PBEsol run on polar orthorhombic (Pca21) Hf0.5Zr0.5O2 with Al on 12.5% of the cation sites and compensating vacancies on 3.12% of the O sites, stress-free, one quasi-random Hf14Zr14Al4O62 cell, single domain, axis 1 the long one and 3 along the polarization as counted from fluorite (remark: not checked against measurements; a more distorted form of the stress-free polar phase is lower; uncertain, as one strain is very soft; linear only in small strains) finished: piezoelectric constant d33 = -7.6 pm/V, piezoelectric constant d31 = -0.4 pm/V, piezoelectric constant d32 = -1.3 pm/V, piezoelectric constant d15 = -30.5 pm/V, piezoelectric constant d24 = 0.3 pm/V